According to r²SCAN, Cd7Pt3 (#44) has a mass per unit volume of 10.32 g cm⁻³, a decomposition energy (negative if stable) of 51 meV atom⁻¹ and a DOS(EF) of 0.28 per eV per atom.

At the r2SCAN+rVV10 level, Rb5CuO3 (Immm) shows a mass per unit volume of 4.13 g cm⁻³ and an E_coh of 2.98 eV atom⁻¹.

According to r²SCAN, NbGe2 (#70) has a mass per unit volume of 8.08 g cm⁻³, a decomposition energy (negative if stable) of 38 meV atom⁻¹, an E_coh of 5.02 eV atom⁻¹ and a DOS(EF) of 0.34 per eV per atom. When NbGe2 (CrSi2 type, P6222) is measured, the density is 8.2 g/cm³ (x-ray density).

According to r²SCAN, Ti3H (R3m) has a mass per unit volume of 4.42 g cm⁻³, a decomposition energy (negative if stable) of 45 meV atom⁻¹, an E_coh of 4.26 eV atom⁻¹ and a DOS(EF) of 0.69 per eV per atom.

At the r²SCAN level, ScGaO3 (R3c) shows a mass per unit volume of 5.10 g cm⁻³, a decomposition energy (negative if stable) of 57 meV atom⁻¹ and an E_coh of 5.99 eV atom⁻¹.

According to r2SCAN+U, Ba7Bi7O18 (P-1) has a mass per unit volume of 7.61 g cm⁻³ and a decomposition energy (negative if stable) of 41 meV atom⁻¹.

At the r²SCAN level, bct Fe3B shows a mass per unit volume of 7.50 g cm⁻³, a decomposition energy (negative if stable) of 38 meV atom⁻¹, an E_coh of 5.19 eV atom⁻¹ and a DOS(EF) of 0.50 per eV per atom. In the lab, Fe3B (I-4) shows a density of 7.3 g/cm³ (tetragonal).

According to r²SCAN, Cr16Bi2PbAg4SrO56 (#79) has a mass per unit volume of 4.12 g cm⁻³, a decomposition energy (negative if stable) of 24 meV atom⁻¹ and an E_coh of 4.57 eV atom⁻¹.

According to r2SCAN+rVV10, Bi3Zr2Ca3 (#193) has a mass per unit volume of 6.95 g cm⁻³, a decomposition energy (negative if stable) of 156 meV atom⁻¹, an E_coh of 3.95 eV atom⁻¹ and a DOS(EF) of 0.58 per eV per atom.

According to r²SCAN, Ag2Ge13O24 (Pm) has a mass per unit volume of 6.36 g cm⁻³, a decomposition energy (negative if stable) of 29 meV atom⁻¹, an E_coh of 4.84 eV atom⁻¹ and a DOS(EF) of 0.03 per eV per atom.

According to r²SCAN, Al3CuHf2 (#194) has a mass per unit volume of 8.46 g cm⁻³, a decomposition energy (negative if stable) of 5 meV atom⁻¹, an E_coh of 5.06 eV atom⁻¹ and a DOS(EF) of 0.53 per eV per atom.

At the r2SCAN+U level, CuVO4 (C2/c) shows a mass per unit volume of 3.32 g cm⁻³ and a decomposition energy (negative if stable) of 119 meV atom⁻¹.

According to r2SCAN+rVV10, CdLi4Te3 (#20) has a mass per unit volume of 4.20 g cm⁻³, a decomposition energy (negative if stable) of 47 meV atom⁻¹ and an E_coh of 2.88 eV atom⁻¹.

At the r²SCAN level, Ta12BaS8 (#5) shows a mass per unit volume of 9.89 g cm⁻³, a decomposition energy (negative if stable) of 6 meV atom⁻¹, an E_coh of 6.73 eV atom⁻¹ and a DOS(EF) of 0.41 per eV per atom.

According to r²SCAN, Zr3HfSe2 (#99) has a mass per unit volume of 7.87 g cm⁻³, a decomposition energy (negative if stable) of 74 meV atom⁻¹, an E_coh of 5.73 eV atom⁻¹ and a DOS(EF) of 0.47 per eV per atom.

According to r²SCAN, Pd4HfMg4 (#139) has a mass per unit volume of 7.63 g cm⁻³, a decomposition energy (negative if stable) of 13 meV atom⁻¹, an E_coh of 3.95 eV atom⁻¹ and a DOS(EF) of 0.32 per eV per atom.

According to r²SCAN, Ni7Si (#225) has a mass per unit volume of 8.68 g cm⁻³, a decomposition energy (negative if stable) of 20 meV atom⁻¹, an E_coh of 4.85 eV atom⁻¹ and a DOS(EF) of 0.85 per eV per atom.

At the r²SCAN level, ZnCu2Ni (#123) shows a mass per unit volume of 9.07 g cm⁻³, a decomposition energy (negative if stable) of 5 meV atom⁻¹, an E_coh of 3.59 eV atom⁻¹ and a DOS(EF) of 0.25 per eV per atom.

At the r²SCAN level, Zn3Pt2Cs (#63) shows a mass per unit volume of 9.23 g cm⁻³, a decomposition energy (negative if stable) of 27 meV atom⁻¹, an E_coh of 3.19 eV atom⁻¹ and a DOS(EF) of 0.24 per eV per atom.

At the r²SCAN level, Nb11Pd9Te4 (C2/m) shows a mass per unit volume of 8.56 g cm⁻³, a decomposition energy (negative if stable) of 122 meV atom⁻¹, an E_coh of 5.16 eV atom⁻¹ and a DOS(EF) of 0.78 per eV per atom.

According to r²SCAN, Mn3N (#129) has a mass per unit volume of 6.34 g cm⁻³, a decomposition energy (negative if stable) of 14 meV atom⁻¹, an E_coh of 3.98 eV atom⁻¹ and a DOS(EF) of 0.46 per eV per atom.

At the r²SCAN level, Sn4CdLi8Te3S10 (#5) shows a mass per unit volume of 3.51 g cm⁻³, a decomposition energy (negative if stable) of 15 meV atom⁻¹ and an E_coh of 3.37 eV atom⁻¹.

At the r²SCAN level, AlRe4WTa2 (#139) shows a mass per unit volume of 17.64 g cm⁻³, a decomposition energy (negative if stable) of 44 meV atom⁻¹, an E_coh of 7.53 eV atom⁻¹ and a DOS(EF) of 0.44 per eV per atom.

According to r²SCAN, GaSbO4 (#14) has a mass per unit volume of 6.54 g cm⁻³, a decomposition energy (negative if stable) of -100 meV atom⁻¹ and an E_coh of 4.59 eV atom⁻¹. In the lab, GaSbO4 (tetragonal, P42/mnm) shows a density of 6.54 g/cm³ (powder, experimental density).